Computed values

Calculations on NaTlZnF6 [P-31c, #163] with DFT-r2SCAN yield a nearest neighbours (Zn–F) of 2.03 Å, a nearest neighbours (Tl–F) of 2.18 Å and a nearest neighbours (Na–F) of 2.33 Å.